First-principles data

Task: estimate the EAM (force field) result for MoSi2-type Au2Al [I4/mmm] (-0.5% biaxial strain in the (001) plane).
Answer: E_strain 0.159 meV atom⁻¹ and average in-plane stress (tensile positive) -0.279 GPa

Task: estimate the MACE-MPA-0 (machine-learned potential) result for cubic hafnium trialuminide (HfAl₃) [#221] (external pressure of 12 GPa).
Answer: cell volume per atom 15.6 Å³ per atom

Task: estimate the r2SCAN result for tetragonal SnAg₅Sb [#123].
Answer: enthalpy of formation 0.08 eV per atom

Q: What does PBEsol give for cubic ZnLi₇ [#225] (remark: without LO-TO splitting)?
A: The top zone-centre optical mode is 399 cm^-1.

Task: estimate the PBEsol result for CaMg5Sb4 [P-3m1] (remark: doubtful).
Answer: ε(0) 22.1

Q: What does PET-OMat-S (machine-learned potential) give for monoclinic In₃AlSbAs₃ [#6]?
A: The Debye temperature from elastic constants is 231.8 K.

Task: estimate the HISS result for hexagonal SnCrO₂ [#194] (+1.5% biaxial strain in (112̄0), no Poisson relaxation).
Answer: calculated band-gap energy 0.00 eV

Experimentally, SiO2 (cristobalite) has a formation enthalpy of -909.5 kJ/mol (298 K, marked uncertain).
Task: estimate the RPA@r2SCAN result for tetragonal silica (SiO₂) [#122].
Answer: enthalpy of formation -3.04 eV per atom

Q: What does SevenNet-0 (machine-learned potential) give for hexagonal Ni₅Co [#189] (using the CoPd₅ cell parameters) (remark: without LO-TO splitting)?
A: The top zone-centre optical mode is 103 cm^-1.

Q: What does rigid-ion Morse (force field) give for trigonal NiLi₂O₂ [#164]?
A: The lowest zone-centre optic mode frequency (negative when imaginary) is 206.1 cm^-1.

Q: What does HSE06 give for tetragonal PdHf₂ [#139]?
A: The calculated band-gap energy is 0.00 eV.

Task: estimate the r2SCAN result for orthorhombic Ga₂SrSe₂Te₂ [#66].
Answer: mass per unit volume 4.938 g/cm³, ⟨dNN⟩ 2.620 angstrom, lattice constant a 6.570 angstrom, length of lattice vector b 11.36 angstrom, unit-cell edge length c 11.54 angstrom and mean Sr-site bond distance (CN = 8) 3.397 angstrom

Task: estimate the PBEsol result for orthorhombic SiSSe [#24].
Answer: enthalpy of formation -0.53 eV per atom

Q: What does r2SCAN+SOC give for cubic Mo₅Ta₃ [#229] (using the V₃Mo₅ cell parameters)?
A: The calculated band-gap energy is 0.00 eV.

Q: What does PET-MAD-S 1.6 (machine-learned potential) give for orthorhombic Na₂Cs₂PoTe [#74]?
A: The enthalpy of formation is -1.19 eV per atom.

Task: estimate the PBEsol result for cubic ZnHgYLa [#216].
Answer: enthalpy of formation -0.41 eV per atom